DFT results

MgPdPtZr(110) slab (F4̄3m, #216), thickness t = 13.7 Å
functional: PBEsol
surface energy: 1.49 J/m2

Y3MnAl3Ge2 (P-62m), (10-10) surface, 17.9 Å film
functional: PBEsol
remark: not the ground state
work function: 3.18 eV

AlCoNbNi (F4̄3m, #216)
functional: PET-OMat-S (machine-learned potential)
volume: 13.3 Å³/atom

Hg₈S₆SeTe (Cm, #8)
functional: HSE06
energy of mixing from Hg4S3Te and Hg4S3Se in the Pm structure: 1.680 meV/atom

MnCo4Ni4 (I4/mmm)
functional: MEAM (force field)
volume: 11.1 Å³/atom

1T-TiSe2 (P-3m1), Pb substituting for Ti, 1 in 9
functional: vdW-DF-C09
density of states within about 0.4 eV of the Fermi level: 0.364 states/eV per atom

Hf₄TiZn₅(110) slab (P4/mmm, #123), thickness t = 9.1 Å
functional: PBEsol
surface energy: 2.01 J/m2

O₃Te (P6₃22, #182), neutral vacancy on the oxygen sublattice, in the oxygen-rich limit, using a cell of 48 atoms
functional: HSE06
remark: doubtful: it includes the strain energy of another functional's geometry
formation energy: 1.92 eV